| crystal | space group | case | method | remark | result |
|---|---|---|---|---|---|
| pentamolybdenum trisilicide | I4/mcm | W$_5$Si$_3$-type crystal, [001] shear loading on (010), cell otherwise free to relax | DFT (PBEsol) | the same calculation in r2SCAN missed its lab check | ideal shear strength (ISS) taken as the first peak in true stress 16.8 GPa |
| monoclinic gallium oxide | - | niobium substituting for gallium, Ga site surrounded by 6 O atoms averaging 2.00 Å away, m$_{tot}$(q = +2) = 0 μB, m$_{tot}$(q = +1) = 1 μB | r2SCAN meta-GGA | such energies were too low in their lab check | vertical photoionization energy for electron emission from charge state +1 1.67 eV |
| Sr-doped polar orthorhombic HfO$_2$ (Pca2₁) with Sr on 6.25% of cation sites and charge-compensating vacancies on 3.12% of O sites | - | epitaxially strained to the (111) plane of the polar phase at 0% biaxial strain, in its own lowest-energy orientation, single Hf$_{30}$Sr$_2$O$_{62}$ SQS | HSE06 on r2SCAN+rVV10 geometries | not checked against measurements | energy referenced to the polar Pca21 film 0.0 meV per formula unit |
| Ir(111), with a quarter layer of O in fcc hollows (2×2) | - | Cl atom (bonded to Mo, and to Ir of the surface; Cl-Mo 2.54 Å, Cl-surface Ir 2.41 Å) of intact adsorbed MoOCl4, coverage 0.98 per nm² | r2SCAN+rVV10 | at best metastable, as a reacted form is lower | height h above the top non-H atom of the adsorbate-free slab 1.1 Å |
| θ-TaN(0001), with a full layer of NH in the places of the next N | - | surface N atom (bonded to 3 Ta, and to Ta of the adsorbate; 0.1 Å above the adsorbate-free surface's top heavy atom) beside the adsorbed product of the step N-TaCl4* + H → N-TaCl3* + HCl (earlier: TaCl5 binds at N-H and loses Cl as HCl), coverage 1.12 per nm² | RPBE ΔSCF on r2SCAN+rVV10 geometries | its lab check passed, but had no case like this; an idealized termination; the program warned about the relaxation's electronic state; the slab is probably too thin, so it may be 0.4 eV off; the product may have lower forms | N 1s BE (vs. E$_F$, one-point calibration to experiment) 396.42 eV; N 1s relative binding energy (substrate line set to zero) -1.60 eV |
| amorphous indium tungsten zinc oxide (In:W:Zn = 3:1:2 in atomic ratio) with interstitial hydrogen | - | structure 3, 155 atoms per cell | r2SCAN + transition-state theory | a learned potential made the glass; not checked against measurements | D$_H$/D$_D$ at 100 °C 2.7; D$_H$/D$_D$ at 200 °C 2.3; D$_H$/D$_D$ at 300 °C 2.0; D$_H$/D$_D$ at 400 °C 1.9 |
| wurtzite ZnO | P63mc | interstitial N, charge +1, 2 unpaired electrons | HSE06 hybrid DFT | from a small supercell, whose images affect the defect strongly | shortest N–O interatomic distance 1.25 Å; bond-stretching force constant k between N and its nearest O neighbor 64.0 eV/Å²; nitrogen–zinc distance for the 2 closest zinc neighbors 2.06 Å; N–Zn stretching force constant for the 2 nearest Zn neighbors 3.9 eV/Å² |
| interstitial H in amorphous In2O3 (in cells of 150 atoms) | - | q = -1, H–In = 1.80 and 1.83 Å, nearest O at 2.32 Å from H | r2SCAN meta-GGA | a learned potential made the glass; this method's wavenumbers just missed their lab check | ω$_{max}$ of H (harmonic) 1763 cm-1; Bader charge of H -0.42 e |
| TaCl$_5$ adsorbed on an aluminum-terminated Al$_3$Ta(110) slab precovered with 4.3 iodine atoms per nm² | - | surface cell area 1.4 nm² | RPBE//rev-vdW-DF2 | the same calculation in rev-vdW-DF2 missed its lab check on clean surfaces | E$_{ads}$ (negative if bound) 0.78 eV |
| P-4m2 GaAlAs$_2$ doped with 1.4×10²¹ cm⁻³ Cd (12.5% of the Al sites) | - | chemically ordered alloy, periodic neutral impurities, r2SCAN lattice of the undoped host, spin-orbit coupling neglected | LAK on r2SCAN geometries | not checked against measurements | Fermi level depth below the valence band maximum (undoped host, rigid-band approximation, same hole concentration) 0.285 eV; density of states at the Fermi energy for a rigid-band model of the pristine host with equal hole density 7.7e+21 per eV per cm³ |
| MgO | Fm-3m | Rh on Mg's site, charge 0, spin 1/2, about D4h symmetry, nucleus: Mg with 6 O at 1.98 to 2.12 Å, 4.26 Å from the atom with the most spin, mean of 2 alike | HSE06 hybrid DFT | - | ²⁵Mg quadrupolar coupling constant C$_Q$ -6.69 MHz; η 0.00; site spin magnetisation (Voronoi-cell integration) 0.008 electrons; integrated s spin density inside the atomic PAW sphere 0.002 electrons; PAW-sphere p spin population of the atom 0.002 electrons; N$_d$↑ − N$_d$↓ in the atom's PAW sphere 0.001 electrons |
| otherwise H-terminated Ge(110) | - | band of the bend of GeH bonded to three Ge (4 modes per cell) beside the reacting site before the step Si2H6(g) → Si2H5* + H* (at two bonded surface atoms (bare Ge and bare Ge)), cell area 1.4 nm² | r2SCAN+rVV10 | not checked against measurements | IR intensity per cell with the field normal to the surface 2.4 km/mol |
| reaction SiI* → I* + Si* on Si/Ti-terminated Ti5Si3(0001) | - | - | RPBE//rev-vdW-DF2 | not checked against measurements; the program warned about an electronic state | ΔE$_{rxn}$ (species adsorbed separately) -1.20 eV |
| 4H-SiC | P63mc | B on Si's site next to interstitial O, 4H polytype, charge -1, Cs symmetry, local vibrational mode: the 2nd highest of 5, mostly of atoms other than the defect's B and O | r2SCAN meta-GGA | may lie within the host's longitudinal optical band | harmonic wavenumber 994 cm-1; ω$_{harm}$ (defect B: ¹¹B → ¹⁰B) 995 cm-1; wavenumber ν̃ in the harmonic approximation (C-13 rather than C-12 at a site 1.75 Å away from the defect's B) 968 cm-1 |
| Ta$_2$O$_5$ glass | - | one Kr atom, at the minimum-energy site of one simulation cell, centre 2.81 Å from the closest atom of the guest-free glass, closest contact Kr···O = 2.96 Å | PBE0-D3(BJ) on r2SCAN+rVV10 geometries | not checked against measurements; a learned potential made the glass | solution energy (relative to the free gas, negative if bound) 0.13 eV |
| reaction Rh(EtCp)(cod)* → Rh(EtCp)* + cod* on Rh(211) | - | cod: 1,5-cyclooctadiene | r2SCAN+rVV10//rev-vdW-DF2 | the same calculation in rev-vdW-DF2 missed its lab check; the barrier may be far too high, as the path may not begin at the reactant's lowest pose; DFT didn't follow the whole path; the slab's lower magnetic state isn't used | transition-state energy relative to the gas-phase reactant -3.42 eV |
| gas-phase protolysis of Si(CH$_3$)$_3$(N(CH$_3$)$_2$) by HBr to SiBr(CH$_3$)$_3$ + HN(CH$_3$)$_2$ | - | - | ωB97X-D3(BJ) | - | 298 K reaction entropy at 1 bar 14.6 J/(mol K); zero-point energy correction to the reaction enthalpy 13.8 kJ mol⁻¹ |
| purple plague | Fm$\bar{3}$m | ruthenium diffusion via vacancies, on the Al sublattice, in a pair with one Al vacancy | PBEsol on r2SCAN geometries | not checked against measurements; an upper bound; activation energies built on it missed their lab check | 3D migration barrier 2.36 eV; highest transition-state energy among the impurity hops, referenced to the ground-state impurity–vacancy complex 1.97 eV |
| an O vacancy with added S near the interface of amorphous HfO2 on amorphous SiO2 | - | 1.2 Å into the amorphous HfO2 from interface 1 | HSE06 hybrid DFT | one site in one model; a nearby site is lower; a lower state of another sort isn't counted; a lower structure may be missing; the passivant doesn't stay bonded at the defect; includes a wider rearrangement of the stack; an unsure charge correction; not checked against measurements | sulfur binding energy (positive when bound, relative to the free atom) for E$_F$ at the top of the valence band of amorphous HfO$_2$ 10.27 eV |
| polar orthorhombic (Pca21) Hf0.5Zr0.5O2 with Ce on 12.5% of the cation sites | - | (001) film at 0% biaxial strain, one quasi-random Hf14Zr14Ce4O64 cell, uniform polarization reversal through the tetragonal structure | DFT-LDA | not checked against measurements | ferroelectric switching barrier 33.6 meV per formula unit; end-point energy difference of the switching path (final minus initial) at fixed dopant arrangement 3.7 meV per formula unit; P$_s$ along c (ΔP/2) 49.8 μC cm⁻² |
| scandium and vanadium co-doped HfO$_2$, monoclinic P21/c polymorph, 9.38% and 9.38% of cation sites respectively | - | fully relaxed Hf$_{26}$Sc$_3$V$_3$O$_{64}$ supercell, one special quasi-random structure | r2SCAN+rVV10 | not checked against measurements | B$_{VRH}$ 186 GPa; shear modulus G (VRH) 87 GPa |
| adsorbed CH$_3$C(CH$_3$)N on Al-terminated Ni$_2$Al$_3$(10$\bar{1}$1) | - | - | r2SCAN+rVV10//rev-vdW-DF2 | the same calculation in rev-vdW-DF2 missed its lab check | formation energy relative to CH$_4$(g), NH$_3$(g) and H$_2$(g) 1.43 eV |
| Zn atom occupying an Ru site in amorphous Ru$_{72}$B$_{28}$ | - | site average | RPBE on r2SCAN geometries | not checked against measurements; a learned potential made the glass | E$_{sub}$ with μ_Zn and μ_Ru set to the bulk elements 0.05 eV |
| ruthenium | P6$_3$/mmc | free-standing (10$\bar{1}$0) slab, 1.17 nm thick,, atomic layers: 10, termination: Ru on both faces, cut 0.78 Å above the adjacent layer, top-face adsorbate: ordered H, 8.7 at./nm² | r2SCAN meta-GGA | not checked against measurements; magnetic here, unlike the bulk, perhaps spuriously | E$_{ads}$ per H atom (vs. ½ H$_2$, negative = exothermic, ZPE excluded) -0.62 eV |
| amorphous multicomponent oxide with In, Ga and Zn cations in a mole ratio of 5:1:3 | - | O atom (neighbours Ga at 1.85 Å (which has 4 O), Zn at 2.04 Å (4 O), In at 2.11 Å (5 O), Zn at 2.26 Å (4 O); 3.52 Å from the defect) at an O vacancy (charge +2; the missing O was bonded to 1 In, 1 Ga and 1 Zn; nearest metals Ga at 1.8 Å, Zn at 2.1 Å, In at 2.4 Å, Zn at 3.3 Å and In at 3.4 Å) | r2SCAN ΔSCF | not checked against measurements; a learned potential made the glass; without the cell's charged background, about 0.2 eV higher per unit of positive charge | core-electron binding energy shift ΔCEBE of O 1s from the O mean in the defect-free film 0.44 eV |
| BiSbTe3 | P2/m | Al on Sb's site, an ordered alloy | r2SCAN+rVV10 with HSE06 band edges | a further charge may be stable; this method missed its lab check | only stable charge state 0.00 e |
| CH$_3$CH$_2$OH(ads) → CH$_2$CH$_2$OH(ads) + H(ads) on Mo(110) at a PhEt precoverage of 1.7 nm⁻² | - | 1.75 nm² cell, PhEt: ethylbenzene | r2SCAN+rVV10//rev-vdW-DF2 | the same calculation in rev-vdW-DF2 missed its lab check on clean surfaces' barriers; the search may have missed a lower arrangement of the layer; any barrier to entering the layer is left out | transition-state energy relative to the gas-phase reactant -0.12 eV |
| O-vacancy defect near the interface between SiO$_2$ and GaN(1$\bar{1}$00) | - | d = 4.5 Å from interface 1 into a-SiO$_2$, local coordination 2 × Si | HSE06 hybrid DFT | one site in one model; a metastable level; not converged with the cell's size; this method missed its lab check; includes rebonding | offset ΔQ of the potential energy minima in the configuration coordinate diagram, +2/+1 13.2 amu^½ Å |
| Ni3Si | Pm-3m | interstitial Ar, Ar takes a site of Si and pushes that atom out, under 1 bar of Ar, if no compound forms | RPBE on rescaled r2SCAN geometries | not checked against measurements; the lowest interstitial has a host atom off its site, which may take a high barrier to reach; in the undisturbed crystal it would dissolve less, bind to vacancies more strongly and perhaps move faster; the small cell strains the interstitial, raising its energy | log10 of the argon solubility (atoms per host atom) at 100 °C -156.2; log10 of the argon solubility (atoms per host atom) at 400 °C -89.0; log10 of the argon solubility (atoms per host atom) at 800 °C -57.8 |
| monoclinic HfO2 | P21/c | Ba on Hf's site next to interstitial F, charge 0, spin 1/2, about C1 symmetry, nucleus: O with 2 Hf at 2.08 to 2.23 Å, 1 O at 2.33 Å and 1 Ba at 2.43 Å, with the most spin | r2SCAN on HSE06 geometries | a lower, rearranged state exists | ¹⁷O nuclear quadrupole coupling e²Qq/h -10.8 MHz; site spin magnetisation (Voronoi-cell integration) 0.646 electrons |
| surface step Si$_3$H$_8$* + Br* → SiH$_3$SiH$_2$SiH$_2$* + HBr* on the Si-terminated Mo$_3$Si(110) surface carrying 7.4 preadsorbed Br per nm² | - | surface cell area 1.35 nm² | harmonic transition-state theory on RPBE//rev-vdW-DF2 | the barrier may be too high, as the path starts above the reactants' lowest state; the layer rearranges into a higher form than its reference, and a lower one may exist | common logarithm of the rate constant of the back reaction in s⁻¹ per site, at 300 °C and unit coverages -10.8 |
| Al(CH3CH(CH2)CH3)3 adsorbed on Al/Sc-terminated Al3Sc(111) precovered with 2.0 (MeCp) per nm² | - | surface cell area 2.03 nm² | optB88-vdW//rev-vdW-DF2 | the same calculation in rev-vdW-DF2 missed its lab check on clean surfaces; it binds differently on the clean surface | change in adsorption energy relative to the clean surface (positive = weaker binding) 0.03 eV |